DFT results

According to HSE06 hybrid DFT, O on N's site in a stack of amorphous HfO2 between TaN(001) electrodes with 4.8 more O per nm² (0.9 Å from the electrode's outer plane at interface 1, at a site bonded to 1 Hf + 5 Ta, 8.0×10¹³ per cm²) (remark: one site in one model) has a Bader charge on O of -1.36 e.